DFT results

Compound, Symmetry, System, Functional, Remark, Result
pristine Au(111), -, "ordered monolayer of the sulfonic acid C6H6O3S (R-SO3H → RSO3* + ½ H2, R = phenyl), molecules packed at 3.43 per nm², 1 to a cell", r2SCAN+rVV10 on rev-vdW-DF2 geometries, not checked against measurements; without the herringbone reconstruction, reaction energy per molecule relative to the uncoated surface and gas-phase molecules (negative = favorable) -0.53 eV; Φ_bare 5.28 eV
the gas-phase protolysis Hf(OH)3F + H2O → Hf(OH)4 + HF, -, -, ωB97X-D3(BJ), -, "ΔS‡(298 K, 1 bar) relative to separated reactants on the singlet surface -138.4 J/(mol K); zero-point energy of the singlet transition state relative to the separated reactants 0.2 kJ mol⁻¹"
amorphous Ga2O3, -, "O atom (bonded to 3 Ga; 3.49 Å from the defect) at an O vacancy (charge 0; the missing O was bonded to 3 Ga; nearest metals Ga at 1.4 Å, Ga at 1.8 Å, Ga at 2.2 Å, Ga at 2.8 Å and Ga at 3.0 Å)", HSE06 on r2SCAN geometries, such values missed their lab check; a learned potential made the glass, ¹⁷O quadrupolar coupling constant C_Q 5.60 MHz
SiCl2CH3 adsorbed on Si/Ti-terminated C54-TiSi2(131) (axes a < b < c), -, -, RPBE//rev-vdW-DF2, "the same calculation in rev-vdW-DF2 missed its lab check; some starts fell apart, so it may be short-lived", formation energy w.r.t. CH4(g) + SiH4(g) + HCl(g) + H2(g) -2.09 eV
beta-trisilicon tetranitride, -, "defect pair of Hf substituting for Si and Si on the N site, charge 0, spin 1/2, on the N site with 3 Si at a mean 1.74 Å, about C1 symmetry, nucleus: Si with 3 N at 1.71 to 1.88 Å and 1 Si at 2.34 Å, 2.34 Å from the atom with the most spin", hybrid DFT (HSE06), the isotropic part lacks core polarization, ²⁹Si A-tensor principal component of least magnitude 6.13 MHz; median-magnitude eigenvalue of A(²⁹Si) 14.2 MHz; ²⁹Si HF tensor principal value Aii (largest in magnitude) -15.9 MHz
carbon, Fd-3m, "defect pair of a substitutional O dopant and a substitutional O dopant, charge +1, spin 1/2, about Cs symmetry, nucleus: C with 4 C at 1.53 to 1.55 Å, 2.33 Å from the atom with the most spin, mean of 2 alike", DD-PBE0 on HSE06 geometries, -, isotropic ¹³C hyperfine coupling constant 42.7 MHz; axial component b of the carbon-13 hyperfine tensor (A∥ = a + 2b) 4.30 MHz; atomic spin population (Voronoi partitioning) 0.038 electrons
monoclinic HfO2, P21/c, "Ca on Hf's site next to a vacancy of O, charge +1, spin 1/2, on the O site with 3 Hf at a mean 2.08 Å, about C1 symmetry, nucleus: O with 3 Hf at 2.04 to 2.19 Å, 2.54 Å from the atom with the most spin", hybrid DFT (HSE06), this charge is never the stable one, principal component of A(¹⁷O) with the smallest absolute value -2.54 MHz; ¹⁷O A-tensor eigenvalue of intermediate magnitude -3.10 MHz; ¹⁷O principal hyperfine coupling constant (largest in magnitude) -50.2 MHz; core correction A1c to the ¹⁷O Fermi-contact hyperfine coupling 13.3 MHz
"AlN in the flat-layer P6_3/mmc-type hexagonal structure (planarity imposed), with Zn on 12.5% and W on 4.17% of cation sites", -, "zero external stress, random alloy modelled by one Al40Zn6W2N48 SQS", r2SCAN+rVV10, not checked against measurements, a lattice parameter 3.313 Å; lattice parameter c 4.241 Å
diamond cubic Si, Fd-3m, "C on Si's site next to interstitial F, net spin 1 μB at charge 0 and 0 μB at charge -1, in a metastable form at charge -1", DFT (r2SCAN), one charge is never the lowest (negative U); one charge would lose its carrier to a band; from an extrapolated curve; such values missed their lab check, "E_rel (q = -1, from the q = 0 geometry) 0.06 eV; HR factor, q = -1, starting at the q = 0 geometry 2.9"
HfO2 (polar orthorhombic Pca2₁) doped with Be on 3.12% of the cation sublattice and charge-balanced by vacancies on 1.56% of O sites, -, "on a (111) polar-phase template at -2% epitaxial strain, in its own energetically favored orientation, one Hf31BeO63 quasirandom configuration", DFT (r2SCAN), not checked against measurements, energy relative to the polar orthorhombic Pca2_1 film 0.0 meV per formula unit
rutile SnO2, P42/mnm, "Rh on Sn's site, charge 0, spin 1/2, about D2h symmetry, nucleus: Sn with 6 O at 2.06 to 2.07 Å, 3.7 Å from the atom with the most spin, mean of 4 alike", r2SCAN on HSE06 geometries, the isotropic part lacks core polarization, isotropic ¹¹⁹Sn hyperfine coupling constant A_iso 11.2 MHz; ¹¹⁹Sn dipolar hyperfine coupling T (A∥ = a_iso + 2T) 0.35 MHz
amorphous indium gallium oxide with an atomic In:Ga ratio of 1:2, -, "Ga atom (bonded to 4 O; 3.87 Å from the defect) at interstitial H (charge -1; as a hydroxyl; nearest metals Ga at 2.4 Å, In at 2.8 Å, Ga at 2.9 Å, Ga at 3.1 Å and Ga at 3.4 Å)", HSE06 on r2SCAN geometries, "such values missed their lab check; a learned potential made the glass; metals trap two of the electrons, and in HSE06 such forms are almost never as stable as charge +1", ⁷¹Ga quadrupolar coupling constant C_Q -32.3 MHz
Ca at the Σ5 (001) twist grain boundary in bcc Mo, -, one solute atom per 0.99 nm², DFT (r2SCAN), not checked against measurements, "E_seg^FS (substitutional site in bulk Mo → most stable site on either fracture surface, negative = bound) -4.63 eV"
"AlN (wurtzite), Mg content 25% and W content 8.33% of cation sites", -, "fully relaxed, one Al32Mg12W4N48 SQS, uniform switching through the layered hexagonal (P6_3/mmc) structure", DFT-LDA, "not checked against measurements; an electronic state is unsure; a structure has almost no gap, so the k-mesh may be too coarse", "energy barrier to polarisation reversal, ΔEb 77.1 meV per formula unit; energy of the switched state referenced to the as-built state, dopants staying on the same sites 22.4 meV per formula unit"
4H-SiC, P63mc, "Cl on C's site next to P on Si's site, 4H polytype, charge +2, Cs symmetry", RPBE at r2SCAN's lattice, -, average distance between the defect P atom and 3 neighboring C atoms 1.807 Å
HfO2 on SiO2/Si(001), -, "O vacancy (charge 0; 0.9 Å into the amorphous SiO2 from the SiO2/HfO2 interface nearest the channel's upper face; nearest its centre are O at 2.4 Å, Hf at 2.5 Å and O at 2.5 Å) in a stack", PBEsol on HSE06 geometries, atoms' shifts narrowly missed their lab check; one small model of the interface; includes a wider rearrangement of the stack; its carriers may lie in a trap of the stack's own; atoms move off their sites; a lower structure may be missing, "defect-induced O 1s BE shift without final-state effects (one atom 3.1 Å from the defect center, 3rd highest signed value of the 3 site types there) 0.01 eV; initial-state contribution to the defect-induced O 1s binding-energy shift ΔEB of an individual atom 3.1 Å from the defect center (algebraically 2nd highest of 3 distinct shifts at that distance) 0.10 eV; defect-induced chemical shift of the oxygen 1s binding energy (initial state, one atom, highest value among 3 environments at 3.1 Å from the defect centre) 0.16 eV; initial-state Hf 4f binding energy shift due to the defect, for a single atom 3.1 Å from the defect centre 0.00 eV; defect-induced O 1s BE shift without final-state effects (one atom 3.2 Å from the defect center, 3rd highest signed value of the 3 site types there) -0.20 eV; initial-state contribution to the defect-induced O 1s binding-energy shift ΔEB of an individual atom 3.2 Å from the defect center (algebraically 2nd highest of 3 distinct shifts at that distance) 0.17 eV"